With rev-vdW-DF2, we obtain for the (112̄0) facet of Sn₂Si₇C (space group R3m, No. 160) (7.7 Å thick film) (remark: doubtful: it includes the strain energy of another functional's geometry) a surface energy of 1.32 J/m².
Calculations on the (001) facet of AgInBi (space group Immm, No. 71) (11.7 Å thick film) with r2SCAN+D4 yield a surface energy of 0.75 J/m².
In experiments on Se (P3121), the mean surface energy is 0.291 J/m² (sessile drop). With r²SCAN, we obtain for the (010) facet of selenium (space group Cmcm, No. 63) (7.8 Å thick film) (remark: doubtful: it includes the strain energy of another functional's geometry) a surface energy of 0.28 J/m².
Calculations on the (010) facet of Sc₃GeTe₂ (space group C2/c, No. 15) (12.0 Å thick film) with GGA-PBEsol yield a surface energy of 1.42 J/m².
With GGA-PBEsol, we obtain for the (110) facet of Sr₄Mg₃Zn₂ (space group C2/m, No. 12) (12.8 Å thick film) a surface energy of 0.68 J/m².
Calculations on the (10-11) surface of HfNiSi (space group R-3m) (3.5 Å film) with GGA-PBEsol yield a surface energy of 2.00 J/m².
Calculations on the (010) facet of CaGa₄ (space group C2/m, No. 12) (12.1 Å thick film) with r2SCAN+SOC (remark: doubtful: it includes the strain energy of another functional's geometry) yield a surface energy of 0.95 J/m².
With r²SCAN, we obtain for the (112̄0) facet of CoAg₂Al₂ (space group R3m, No. 160) (4.2 Å thick film) a surface energy of 1.24 J/m².
Calculations on the (100) surface of ScMn2Al5 (space group I4/mmm) (5.9 Å film) with PET-OMat-S (machine-learned potential) yield a surface energy of 1.56 J/m².
With r²SCAN, we obtain for the (001) facet of ZnInGa (space group C2/m, No. 12) (11.9 Å thick film) (remark: doubtful: it includes the strain energy of another functional's geometry) a surface energy of 0.74 J/m².
With HSE, we obtain for the (100) facet of FrGaSSe (space group P1̄, No. 2) (5.5 Å thick film) a surface energy of 0.29 J/m².
Calculations on the (101) facet of NbV₄Mn₅ (space group P4/mmm, No. 123) (8.5 Å thick film) with HSE (remark: doubtful: it includes the strain energy of another functional's geometry) yield a surface energy of 3.78 J/m².
With r²SCAN, we obtain for the (110) facet of Pt₅Ag (space group P4/mmm, No. 123) (9.8 Å thick film) a surface energy of 1.91 J/m².
With GGA-PBEsol, we obtain for the (112̄0) facet of Au₂SnSb₂ (space group R3̄m, No. 166) (8.2 Å thick film) a surface energy of 0.65 J/m².
With r²SCAN, we obtain for the (100) facet of Hg₄ZnSe₄Te (space group Imm2, No. 44) (8.6 Å thick film) a surface energy of 0.19 J/m².
Calculations on the (100) surface of Sc2NiIn2Sn4 (space group Cmmm) (6.3 Å film) with r²SCAN yield a surface energy of 0.96 J/m².
Calculations on the (101) facet of Ga₂SnBi₂ (space group I4/mmm, No. 139) (7.5 Å thick film) with MACE-MPA-0 (machine-learned potential) yield a surface energy of 0.24 J/m².
With r2SCAN+rVV10+SOC, we obtain for the (100) facet of CaY₃Zr₂N₆ (space group C2/m, No. 12) (21.3 Å thick film) (remark: doubtful: it includes the strain energy of another functional's geometry) a surface energy of 1.56 J/m².
With HSE12, we obtain for the (001) facet of Ti₂MoGe₆ (space group C222, No. 21) (13.4 Å thick film) (remark: doubtful: it includes the strain energy of another functional's geometry) a surface energy of 1.81 J/m².
Calculations on the (11-20) surface of Ru3RhPt2 (space group P3m1) (5.4 Å film) with r²SCAN yield a surface energy of 2.87 J/m².
Calculations on the (101̄0) facet of Mg₃Sc₃Pd₂Au (space group P6̄2m, No. 189) (6.2 Å thick film) with PET-OMat-S (machine-learned potential) yield a surface energy of 1.11 J/m².
With r²SCAN, we obtain for the (010) surface of PbSnSSe (space group Cm) (4.2 Å film) a surface energy of 0.24 J/m².
With vdW-DF3-opt2, we obtain for the (100) facet of RbCuO₂ (space group Cmcm, No. 63) (9.7 Å thick film) (remark: doubtful: it includes the strain energy of another functional's geometry) a surface energy of 0.31 J/m².
Calculations on the (001) facet of orthorhombic potassium cyanide (space group Pmmn, No. 59) (15.8 Å thick film) with r²SCAN yield a surface energy of 0.32 J/m².